DFT results

Mo2Re (space group Fmmm), (100) surface, 6.2 Å film / r2SCAN (remark: doubtful: it includes the strain energy of another functional's geometry) / specific surface energy 3.1 J/m²